Computed values

| Compound | Symmetry | Functional | Result |
|---|---|---|---|
| Sc4As3 | I-43d | r2SCAN | site-averaged Sc spin moment (incl. induced contributions) 0.64 μ_B |
| GdCuS2 | P21/c | r2SCAN | site-averaged Gd spin moment (incl. induced contributions) 7 μ_B |
| La2Fe2Ge2N | C2/m | r2SCAN | site-averaged Fe spin moment (incl. induced contributions) 2.71 μ_B |
| La3TiO6 | Cmc21 | r2SCAN+U | site-averaged Ti spin moment (incl. induced contributions) 1 μ_B |
| CuGa2O4 | I41/amd | r2SCAN+U | site-averaged Cu spin moment (incl. induced contributions) 1 μ_B |
| SrAgF4 | I41/a | r2SCAN | site-averaged Ag spin moment (incl. induced contributions) 1 μ_B |
| RhPt2 | Immm | r2SCAN | site-averaged Rh spin moment (incl. induced contributions) 1.1 μ_B; site-averaged Pt spin moment (incl. induced contributions) 0.43 μ_B |
| ZrCoNi | Imma | r2SCAN | site-averaged Co spin moment (incl. induced contributions) 0.93 μ_B |
| BaMnV2O8 | P-3 | r2SCAN+U | site-averaged Mn spin moment (incl. induced contributions) 3 μ_B |
| EuIrSn2 | Cmcm | r2SCAN+U | site-averaged Eu spin moment (incl. induced contributions) 7.07 μ_B |
| Mn2PtS6 | C2/m | r2SCAN+rVV10 | site-averaged Mn spin moment (incl. induced contributions) 3 μ_B |
| double perovskite NaSm2IrO6 | - | r2SCAN | site-averaged Ir spin moment (incl. induced contributions) 2 μ_B |
| In2GaVO6 | R3 | r2SCAN+U | site-averaged V spin moment (incl. induced contributions) 2 μ_B |
| Pr2Fe2O3Se2 | I4/mmm | r2SCAN | site-averaged Fe spin moment (incl. induced contributions) 4 μ_B |
| CrNi2Ir | Pmm2 | r2SCAN | site-averaged Cr spin moment (incl. induced contributions) 1.38 μ_B |
| AgMg(SO4)2 | C2/m | r2SCAN | site-averaged Ag spin moment (incl. induced contributions) 1 μ_B |